Computed values

formula, symmetry, method, result
SrMnAsF, P4/nmm, r²SCAN, shear modulus 36 GPa; modulus of elasticity in tension 90 GPa
luberoite (Pt5Se4), -, r²SCAN, "current spin polarisation (positive for majority spin) 0.00 %; ωp,min over all directions 2.80 eV; largest principal value of the plasma frequency tensor 3.48 eV; ρλ 24.8 10⁻¹⁶ Ω m²; resistivity–mean free path product along the most favorable axis 22.4 10⁻¹⁶ Ω m²; ρ0λ along the worst transport axis 28.9 10⁻¹⁶ Ω m²"